r²SCAN on r²SCAN+rVV10 geometries run on bare Co(0001), surface Co atom (bonded to 9 Co, and to O of the adsorbate; 0.2 Å above the adsorbate-free surface's top heavy atom) beside intact adsorbed BuOH, coverage 1.19 per nm² finished: initial-state Bader charge of Co (no core hole) = 0.17 e, Co Bader charge (core-hole state, incl. hole charge) = 0.05 e, local spin magnetic moment on Co in the ground state = 1.87 μ_B, on-site spin magnetic moment μs of Co (XPS final state, with core hole) = 0.57 μ_B
r2SCAN run on sp²-bonded a-BN with one extra Co atom, in the 0 charge state, mean over the most stable site of each cell (remark: the glass is a bond-switching model; charge or spin leaves the guest in some cells; an electronic state is unsure) finished: electrons lost by Co according to Bader charge analysis = 0.73 e, total magnetisation = 1.7 μ_B
r2SCAN run on additional cobalt atom in the amorphous AlN matrix, total charge 0, sample mean over the set of cells (remark: a learned potential made the glass) finished: atoms-in-molecules charge of Co in the pre-migration state = -0.30 e, N↑ − N↓ in the initial state of migration = 1 μ_B, nearest-neighbor distance of Co in the initial state of migration = 1.90 Å, host strain energy at the start of the migration path = 2.32 eV
r2SCAN run on trinickel silicide (Pm3̄m, #221), Coᵢ migration finished: q_Bader(Co) at the transition state = -0.64 e, magnetic moment of Co at the transition state = 1.14 μ_B, V_rel (saddle point) = 19.6 Å^3, minimum Co-Ni distance at the transition state = 2.08 Å, minimum Co-Si distance at the transition state = 2.14 Å